TiSn2Se6 (C2/m)
functional: DFT-LDA
lowest Γ-point phonon frequency excluding acoustic modes (imaginary reported as negative): -61.72 1/cm

ordered HgS₀.₇₅Te₀.₂₅ (R3m)
functional: DFT-LDA
lowest Γ-point phonon frequency excluding acoustic modes (imaginary reported as negative): 15.73 1/cm